Calculated properties

Formula, Space group, System, Theory, DOS within ~0.2 eV of EF [states/eV per atom]
W5Ag2, C2/m, "(110) surface, 8.7 Å film", HSE12s, 0.580
La3Si2C2, I4/mmm, "(100) surface plane, 7.6 Å thick film", DFT (PBEsol), 0.747